Simulation summary

Formula & Symmetry & Functional & Result \\
\hline
Ca-Pd-Al compound CaPdAl & P4/nmm & r2SCAN meta-GGA & mass density 4.480 g/cc; mean NN distance 2.758 Å; lattice parameter a 4.254 Å; unit-cell parameter c 7.107 Å; average distance from the Pd site to its 4 nearest neighbors 2.539 Å \\
Ta2Ni3Ir & R-3m & r2SCAN meta-GGA & mass density 15.06 g/cc; mean NN distance 2.527 Å; lattice parameter a 4.738 Å; unit-cell parameter c 12.43 Å; average distance from the Ir site to its 6 nearest neighbors 2.482 Å \\